First-principles data

- Pt5GaP (P4/mmm), -4.5% uniaxial strain along [110]: SevenNet-l3i5 (machine-learned potential) frequency of the lowest Γ-point optical mode (negative values denote imaginary frequencies) 45.78 cm⁻¹